According to r2SCAN meta-GGA, RbRh5S8 (C2/m) has a bulk modulus of 77 GPa.

At the HSE06 hybrid DFT level, AgScTe2 (R-3m, No. 166) shows a computed band gap of 1.03 eV.

At the r2SCAN meta-GGA level, Ge2N8Ti9 (P-3m1, No. 164) shows a ratio of the second-greatest to the greatest of the three principal plasma energies of 1, a share of sunlight that a flat surface absorbs of 33 %, a transmittance of daylight through a film 10 nm thick of 37 %, a plasmonic quality −ε1/ε2 at 800 nm of 1.05, a reflectance at 800 nm of 72 % and a contrast of the reflectance between polarisations at 800 nm of 5 points.

According to r2SCAN meta-GGA, ErNaO2 (10-17) (R-3m, No. 166) has a surface energy of 0.96 J/m².

According to r2SCAN meta-GGA, Al2CsFI6 (Pa-3, No. 205) has a magnetic moment of 0.00 μB per atom.

At the Boltzmann equation in PET-MAD, on a structure that the potential relaxed and DFT didn't level, Be4RuSi (F-43m, No. 216) (temperature: 300) shows a mean width of the phonons, as a share of their frequency, at 300 K by the Boltzmann equation in a learned potential of 0.93 %, a share of the lattice thermal conductivity that is tunnelling between modes at 300 K by the Boltzmann equation in a learned potential of 2.14 %, a share of the heat-carrying phonons' scattering that is by four-phonon collisions at 300 K by the Boltzmann equation in a learned potential of 4.5 % and a free path beyond which half of the heat is carried at 300 K by the Boltzmann equation in a learned potential of 31.4 nm.

According to HSE06 hybrid DFT, InSb3Te6 (P21/m, No. 11) has a computed least direct gap of 0.66 eV.

At the r²SCAN+rVV10 level, In2S4Y (Imma, No. 74) shows a density of 4.28 g/cm³, an energy above competing phases of 106 meV/atom, a cohesive energy of 4.38 eV/atom and a states at Fermi level of 0.31 per eV per atom.

At the r2SCAN meta-GGA level, C5GeSi4 (Imm2, No. 44) shows an electronic permittivity by r2SCAN of 6.74.

At the DFT (PBEsol) level, Hf4Pd3Se (Im-3m, No. 229) shows a density of 12.99 g/cm³, an energy above competing phases of 220 meV/atom and a states at Fermi level of 1.03 per eV per atom.

At the r²SCAN+rVV10 level, LiMg2PSb (10-13) (P3m1, No. 156) shows a surface energy of 0.33 J/m².

At the r²SCAN+rVV10 level, Bi3Na (Pm-3m, No. 221) shows a shear modulus of 7 GPa and a Young's modulus of 20 GPa.

At the HSE06 hybrid DFT level, La3SbO3 (C2/c) shows a computed least direct gap of 0.36 eV.

At the r2SCAN meta-GGA level, Ni4Zn3Al (I4/mmm) (spin-orbit: if heavy) shows a phonon-limited resistivity at 300 K along the best direction in r2SCAN, with any correction for spin-orbit coupling of 3.18 μΩ cm, a ratio of the highest to the lowest resistivity by direction in r2SCAN, with any correction for spin-orbit coupling of 1.99, a phonon-limited resistivity at 77 K by Ziman's formula in r2SCAN, with any correction for spin-orbit coupling of 0.67 μΩ cm, a rise of the phonon-limited resistivity with temperature at 300 K in r2SCAN, with any correction for spin-orbit coupling of 0.370 % per K, a Drude lifetime of the electrons at 300 K in r2SCAN, with any correction for spin-orbit coupling of 26.4 fs and a plasma energy in r2SCAN, with any correction for spin-orbit coupling of 6.24 eV.

According to r2SCAN meta-GGA, Ni2SnTi2 (P42/mnm, No. 136) has a formation energy of -0.50 eV per atom.

At the r2SCAN meta-GGA level, the (001) surface of Mg3Sb2 (P2/m) shows a surface energy of 0.34 J/m².

At the r2SCAN meta-GGA level, AsFeSe (P21/c, No. 14) shows a volume of 15.7 Å³ per atom.

According to r2SCAN meta-GGA, B8Hf3Li (P6/mmm, No. 191) has a magnetic moment of 0.00 μB per atom.

At the r²SCAN with the gap of HSE06, with independent particles level, CoFe2S3 (Pmmn, No. 59) shows a film's extinction coefficient k at 193 nm of 0.80 and a film's refractive index n at 193 nm of 1.95.

At the r²SCAN+rVV10 level, AlGe6Li (101) (P-1, No. 2) (remark: may be polar) shows a surface energy of 1.12 J/m².

At the r²SCAN+rVV10 level, the (111) facet of (C2H6)(CH4)(HCl)2(PBrF2) (P1, No. 1) (remark: perhaps lowered by a distortion) shows a surface energy of 0.08 J/m².

According to r2SCAN meta-GGA, O4PtSn (P2/c, No. 13) has a volume of 11.4 Å³ per atom.

According to r²SCAN+DMFT at 600 K with a fixed double counting, paramagnetic, from the conductivity under 0.5 eV, Sc2FeCu (Fm-3m) (double counting: fixed, bands: r2scan, kelvin: 600, wavelength: 5000) has a plasma energy of the conductivity under 0.5 eV by DMFT of 4.58 eV.

According to r2SCAN meta-GGA, GaNTi2 MAX phase (10-12) has a work function of 3.56 eV.